alpha-quartz silica, complex formed by Zr substituting for Si and an O interstitial, spin magnetic moments of 0 and 1 μB in charge states 0 and -1, respectively by r²SCAN (remark: this method missed its lab check) -> transition level above valence band (0/-1) 2.66 eV, transition level below conduction band (0/-1) 3.95 eV
HfZrO4 (P-1), W on Zr's site, an ordered alloy by HSE (remark: spin-orbit coupling matters here, and is left out; less sure for a partly filled d or f shell; a charge may not be stable; the carriers may be the host's own; the host's gap may be too narrow) -> transition level above valence band (-3/-4) 5.37 eV, transition level below conduction band (-3/-4) 0.07 eV
Os_Pd in free-standing monolayer penta-PdSe$_2$ by r²SCAN+rVV10 + spin-orbit coupling (remark: such values missed their lab check) -> transition level above valence band (+1/0) -0.25 eV, transition level below conduction band (+1/0) 1.85 eV, transition level relative to the vacuum level (+1/0) -5.85 eV, transition level above valence band (0/-1) 1.25 eV, transition level below conduction band (0/-1) 0.36 eV, transition level relative to the vacuum level (0/-1) -4.36 eV
monoclinic HfO2 (P21/c), Sn on Hf's site next to interstitial Li, in its lowest form at each charge by DD-r²SCAN (remark: not checked against measurements) -> transition level above valence band (+1/-1) 4.94 eV, pressure coefficient of the transition level's height above the valence band (+1/-1) 47 meV/GPa, pressure coefficient of the transition level's depth below the conduction band (+1/-1) -39 meV/GPa
wurtzite ZnO (P63mc), Ag on Zn's site next to S on O's site, in its lowest form at each charge by HSE (remark: its two charges lie on unlike sites or axes; not checked against measurements) -> transition level above valence band (0/-1) 1.57 eV, pressure coefficient of the transition level's height above the valence band (0/-1) -1 meV/GPa, pressure coefficient of the transition level's depth below the conduction band (0/-1) 17 meV/GPa
silicon-I, complex formed by substitutional Sn and substitutional Te, spin magnetic moments of 0 and 1 μB in charge states +2 and +1, respectively by r²SCAN (remark: depends on the cell's size; this method missed its lab check) -> transition level above valence band (+2/+1) 0.43 eV, transition level below conduction band (+2/+1) 0.34 eV
zircon (ZrSiO$_4$), vacant Si site, spin magnetic moments of 2 and 1 μB in charge states 0 and -1, respectively by r²SCAN (remark: the same atoms are lower as another defect; this method missed its lab check) -> transition level above valence band (0/-1) 1.48 eV, transition level below conduction band (0/-1) 3.76 eV
sinoite (disilicon dinitride oxide), B substituting for O by r²SCAN with HSE06 band edges (remark: an unsure finite-size correction; the host's gap may be too narrow) -> transition level above valence band (-2/-3) 6.15 eV, transition level below conduction band (-2/-3) 0.46 eV
Ge$_4$SeS$_3$ (P-1), Pd at an interstitial site, chemically ordered alloy by HSE (remark: a lower state may be missing; less sure for a partly filled d or f shell; a charge may not be stable; this method missed its lab check) -> transition level above valence band (+2/+1) 0.29 eV, transition level below conduction band (+2/+1) 1.35 eV, transition level above valence band (+1/0) 0.36 eV, transition level below conduction band (+1/0) 1.28 eV
ferroelectric lithium tantalate, Pb substituting for Ta by HSE (remark: spin-orbit coupling matters here, and is left out; the host's gap is unsure; not checked against measurements) -> transition level above valence band (+3/-1) 1.24 eV, transition level below conduction band (+3/-1) 4.19 eV, transition level above valence band (-1/-3) 3.84 eV, transition level below conduction band (-1/-3) 1.59 eV
anatase titanium dioxide, N substituting for O, total magnetic moment 2 μB for q = +3 and 1 μB for q = +2, metastable configuration at q = +3 by r²SCAN (remark: one charge is never the lowest (negative U); a lower electronic state was found; this method missed its lab check) -> transition level above valence band (+3/+2) 0.56 eV, transition level below conduction band (+3/+2) 1.97 eV
Al4Sb3As (P-43m), Se on Sb's site, an ordered alloy by DD-RSH-CAM + a hydrogenic model with r²SCAN's band mass (remark: spin-orbit coupling matters here, and is left out; this method missed its lab check) -> transition level above valence band (+1/0) 1.45 eV, transition level below conduction band (+1/0) 0.02 eV
added Co atom in a-Nb$_2$O$_5$, lowest-energy site per supercell, averaged over supercells by r²SCAN+rVV10 on r²SCAN geometries (remark: not checked against measurements; a learned potential made the glass; an electronic state is unsure) -> transition level above valence band (+2/+1) 2.81 eV
4H-silicon carbide, complex formed by Mg substituting for Si and S substituting for C, minimum-energy configuration at every charge state by HSE (remark: not checked against measurements) -> transition level above valence band (+1/0) 0.47 eV, pressure coefficient of the transition level's height above the valence band (+1/0) 1 meV/GPa, pressure coefficient of the transition level's depth below the conduction band (+1/0) 2 meV/GPa
MgO (Fm-3m), Ti on Mg's site next to a vacancy of O, in its lowest form at each charge by HSE (remark: not checked against measurements) -> transition level above valence band (0/-1) 6.28 eV, pressure coefficient of the transition level's height above the valence band (0/-1) 24 meV/GPa, pressure coefficient of the transition level's depth below the conduction band (0/-1) 40 meV/GPa
galena (PbS) (Fm-3m), interstitial Li by HSE06 + a hydrogenic model with r²SCAN's band mass (remark: a lower state may be missing; spin-orbit coupling matters here, and is left out; this method missed its lab check) -> transition level above valence band (+1/0) 0.80 eV, transition level below conduction band (+1/0) 0.00 eV
monoclinic gallium(III) oxide, complex formed by N substituting for O and Zr substituting for Ga, minimum-energy configuration at every charge state by HSE (remark: the pair may not be bound; its two charges lie on unlike sites or axes; not checked against measurements) -> transition level above valence band (+1/0) 1.70 eV, pressure coefficient of the transition level's height above the valence band (+1/0) 3 meV/GPa, pressure coefficient of the transition level's depth below the conduction band (+1/0) 43 meV/GPa
Al$_7$BN$_8$ (Cm), Ta at an interstitial site, chemically ordered alloy by r²SCAN with HSE06 band edges (remark: a lower state may be missing; the guest may have taken a host atom's site; spin-orbit coupling matters here, and is left out; less sure for a partly filled d or f shell; the host's gap may be too narrow) -> transition level above valence band (+2/0) 2.90 eV, transition level below conduction band (+2/0) 2.18 eV
added Ir atom in a-AlN, lowest-energy site per supercell, averaged over supercells by r²SCAN (remark: not checked against measurements; a learned potential made the glass; charge or spin leaves the guest in some cells; inside a band) -> transition level above valence band (+3/+2) -0.16 eV
InAl$_3$As$_4$ (P-43m), S substituting for As, chemically ordered alloy by HSE (remark: a charge may not be stable; this method missed its lab check) -> transition level above valence band (+1/-1) 2.08 eV, transition level below conduction band (+1/-1) 0.07 eV
Re on In's site in free-standing monolayer InSe by r²SCAN+rVV10 (remark: such values missed their lab check) -> transition level above valence band (+2/+1) -0.26 eV, transition level below conduction band (+2/+1) 2.33 eV, transition level relative to the vacuum level (+2/+1) -6.53 eV, transition level above valence band (+1/0) 0.67 eV, transition level below conduction band (+1/0) 1.40 eV, transition level relative to the vacuum level (+1/0) -5.60 eV
added Ni atom in a-Nb$_2$O$_5$, lowest-energy site per supercell, averaged over supercells by r²SCAN (remark: not checked against measurements; a learned potential made the glass; charge or spin leaves the guest in some cells) -> transition level above valence band (+2/+1) 2.83 eV
rhombohedral LaAlO3 (R-3c), Cr on Al's site, net spin 1 μB at charge +2 and 2 μB at charge +1 by HSE -> transition level above valence band (+2/+1) 0.43 eV, transition level below conduction band (+2/+1) 5.03 eV
wurtzite aluminum nitride, Na substituting for Al, spin magnetic moments of 3 and 2 μB in charge states +1 and 0, respectively by HISS (remark: the spin is unsure; this method missed its lab check) -> transition level above valence band (+1/0) 1.34 eV, transition level below conduction band (+1/0) 5.28 eV